DFT results

At the PBEsol0 level, a V_Cl⁰ center in vacancy-ordered double perovskite Rb₂TeCl₆ (36-atom cell) shows a calculated energy gap between occupied and unoccupied states of 2.396 eV, a total magnetic moment per cell of 1 Bohr magnetons and a maximum site-projected spin moment of 0.395 Bohr magnetons.
According to PBE+D3(BJ), a Sb_Te center (site 2 of 3) in ordered GaTe₀.₇₅Se₀.₂₅ (P3m1) (1 in 12) (remark: doubtful: the moment doesn't fit the electron count, so bands are partly filled on this k-mesh) has a calculated energy gap between occupied and unoccupied states of 0.000 eV.
According to LDA, a Cl_S center (site 1 of 3) in ordered CdS₀.₆Se₀.₄ (R3m) (16.7% Cl) has a calculated energy gap between occupied and unoccupied states of 0.000 eV.
According to PBEsol, In₆PSb₅ (Pm) has a calculated energy gap between occupied and unoccupied states of 0.000 eV.